amorphous ternary oxide containing indium and zinc in a mole ratio of 2 to 1, O atom (neighbours Zn at 1.97 Å (which has 4 O), In at 2.09 Å (3 O), In at 2.31 Å (6 O), In at 2.40 Å (5 O); 3.37 Å from the defect) at an O vacancy with one H 2.7 Å away (charge 0; as H on metal; the missing O was bonded to 3 In; the metals nearest to the vacant site are In at 1.7 Å, Zn at 2.4 Å, In at 2.5 Å, Zn at 2.5 Å and Zn at 3.2 Å); r2SCAN (remark: not checked against measurements; a learned potential made the glass; the structure isn't a minimum in HSE06; it may ionize in a larger cell; this form is never the stable one in HSE06); isotropic component of the ¹⁷O hyperfine tensor: -25.4 MHz; principal value of A(¹⁷O) with the smallest magnitude: -12.7 MHz; intermediate-magnitude principal value of the ¹⁷O hyperfine tensor: -12.8 MHz; principal ¹⁷O hyperfine coupling constant of largest magnitude: -50.7 MHz
a-In–Ga–Zn–O with cation ratio In:Ga:Zn = 2:3:1, O atom (neighbours Ga at 1.83 Å (which has 3 O), Ga at 1.88 Å (4 O), In at 2.47 Å (6 O); 3.23 Å from the defect) at an O vacancy (charge +1; the missing O was bonded to 1 In and 2 Ga; nearest metals Ga at 1.8 Å, In at 2.0 Å, Ga at 2.2 Å, Zn at 3.0 Å and In at 3.2 Å); LAK on r2SCAN geometries (remark: not checked against measurements; a learned potential made the glass; this form is never the stable one in HSE06); isotropic component of the ¹⁷O hyperfine tensor: -49.4 MHz; principal value of A(¹⁷O) with the smallest magnitude: -39.1 MHz; intermediate-magnitude principal value of the ¹⁷O hyperfine tensor: -39.6 MHz; principal ¹⁷O hyperfine coupling constant of largest magnitude: -69.6 MHz
amorphous ternary oxide containing gallium and zinc in a mole ratio of 2 to 1, O atom (neighbours Ga at 1.85 Å (which has 2 O), Zn at 1.96 Å (4 O), Zn at 2.02 Å (4 O); 3.02 Å from the defect) at an O vacancy holding one H (charge 0; as H on metal; the missing O was bonded to 2 Ga and 1 Zn; nearest metals Zn at 1.7 Å, Ga at 2.1 Å, Ga at 2.5 Å, Ga at 3.0 Å and Ga at 3.2 Å); HSE06 on r2SCAN geometries (remark: not checked against measurements; a learned potential made the glass; it may ionize in a larger cell; this form is never the stable one in HSE06); isotropic component of the ¹⁷O hyperfine tensor: -80.0 MHz; principal value of A(¹⁷O) with the smallest magnitude: -64.0 MHz; intermediate-magnitude principal value of the ¹⁷O hyperfine tensor: -65.0 MHz; principal ¹⁷O hyperfine coupling constant of largest magnitude: -111 MHz
a-In–Ga–Zn–O with cation ratio In:Ga:Zn = 1:2:1, O atom (neighbours Ga at 1.86 Å (which has 4 O), Ga at 1.92 Å (3 O), Ga at 1.93 Å (4 O); 2.87 Å from the defect) at an O vacancy holding one H (charge 0; as H on metal; the missing O was bonded to 1 In and 2 Ga; nearest metals Ga at 1.8 Å, Ga at 2.3 Å, Ga at 3.1 Å, In at 3.4 Å and Ga at 3.5 Å); LAK on r2SCAN geometries (remark: not checked against measurements; a learned potential made the glass; this form is never the stable one in HSE06); isotropic component of the ¹⁷O hyperfine tensor: -70.6 MHz; principal value of A(¹⁷O) with the smallest magnitude: -60.7 MHz; intermediate-magnitude principal value of the ¹⁷O hyperfine tensor: -60.9 MHz; principal ¹⁷O hyperfine coupling constant of largest magnitude: -90.1 MHz
a-In–Ga–Zn–O with cation ratio In:Ga:Zn = 4:1:1, O atom (neighbours Zn at 1.95 Å (which has 4 O), Zn at 1.99 Å (5 O), Zn at 2.13 Å (4 O), In at 2.14 Å (3 O); 3.32 Å from the defect) at an O vacancy with one H 4.2 Å away (charge 0; as H on metal; the missing O was bonded to 1 In and 2 Ga; the metals nearest to the vacant site are In at 1.9 Å, Zn at 2.0 Å, In at 2.4 Å, In at 2.5 Å and Ga at 3.4 Å); HSE06 on r2SCAN geometries (remark: not checked against measurements; a learned potential made the glass; the structure isn't a minimum in HSE06; this form is never the stable one in HSE06); isotropic component of the ¹⁷O hyperfine tensor: -31.9 MHz; principal value of A(¹⁷O) with the smallest magnitude: -20.6 MHz; intermediate-magnitude principal value of the ¹⁷O hyperfine tensor: -20.9 MHz; principal ¹⁷O hyperfine coupling constant of largest magnitude: -54.2 MHz
a-In–Ga–Zn–O with cation ratio In:Ga:Zn = 3:2:1, O atom (neighbours In at 2.09 Å (which has 4 O), In at 2.10 Å (5 O), In at 2.14 Å (6 O); 2.94 Å from the defect) at an O vacancy with one H 3.3 Å away (charge 0; as H on metal; the missing O was bonded to 1 Ga and 3 Zn; the metals nearest to the vacant site are Ga at 1.7 Å, In at 1.9 Å, Zn at 2.2 Å, Ga at 3.3 Å and In at 3.8 Å); LAK on r2SCAN geometries (remark: not checked against measurements; a learned potential made the glass; this form is never the stable one in HSE06); isotropic component of the ¹⁷O hyperfine tensor: -68.2 MHz; principal value of A(¹⁷O) with the smallest magnitude: -56.0 MHz; intermediate-magnitude principal value of the ¹⁷O hyperfine tensor: -56.4 MHz; principal ¹⁷O hyperfine coupling constant of largest magnitude: -92.1 MHz